We ran r²SCAN on rhombohedral Fe$_8$N$_7$ (No. 166) (species: N2) and found that its ΔE for N$_2$ release is 0.48 eV per molecule and its first-stage gravimetric N$_2$ release capacity is 15.4 %.
We ran r²SCAN on tetragonal Ti$_4$N$_5$ (No. 87) (species: N2, start: crystal) (remark: the crystal is unstable) and found that its ΔE for N$_2$ release is -0.03 eV per molecule.
We ran r²SCAN on trigonal ZnHfN$_2$ (No. 156) (species: N2) and found that its ΔE for N$_2$ release is 0.98 eV per molecule and its first-stage gravimetric N$_2$ release capacity is 3.4 %.